Calculated properties

- Al2AgCo in #123: r2SCAN calculated band gap 0.00 eV
- La3GaN in Pm-3m: r2SCAN+rVV10 calculated band gap 0.00 eV
- PaPtFeO6 in #163: r2SCAN+U calculated band gap 1.77 eV
- IrY6Te5 in #12: HSE06 calculated band gap 0.00 eV
- Mn3LaBa4O12 in #166: r2SCAN+U calculated band gap 0.00 eV
- C7H2F4N2O in P21/c: HSE06 calculated band gap 4.74 eV
- PdZr2Ge2 in #127: r2SCAN calculated band gap 0.00 eV
- NbMgSc2C in #123: r2SCAN calculated band gap 0.00 eV
- CrPS4 in #12: HSE06 calculated band gap 0.71 eV; vs lab value: CrPS4 (C2): optical gap 2.0 eV (few-layer flake, absorption edge from linear fit, differential reflectance)
- InMg2NaSe4 in #121: HSE06 calculated band gap 3.02 eV
- Sn3CoLa3 in #12: HSE06 calculated band gap 0.00 eV
- Ir6WTi in #123: r2SCAN calculated band gap 0.00 eV
- AlSiAsSe in #156: HSE06 calculated band gap 1.51 eV
- GdBiO2S in P3m1: HSE06 calculated band gap 3.35 eV
- LaPt4P6 in C2/c: r2SCAN calculated band gap 0.00 eV
- GaPd6Mo in #123: r2SCAN calculated band gap 0.00 eV
- Pt2Cm5O12 in #12: HSE06 calculated band gap 0.00 eV
- TcOCl4 in #14: r2SCAN+rVV10 calculated band gap 1.08 eV
- KGeSe3 in #2: HSE06 calculated band gap 2.15 eV
- ordered Mg0.625Zn0.375 in #65: r2SCAN calculated band gap 0.00 eV
- langasite-type NbGa3Ba3Si2O14: GW (G0W0@r2SCAN) calculated band gap 5.95 eV
- C7H7NO2S in #14: HSE06 calculated band gap 2.80 eV
- AlAgCaF6 in #163: HSE06 calculated band gap 5.19 eV
- Mg(VO)2(PO4)2·4H2O in #87: HSE06 calculated band gap 3.86 eV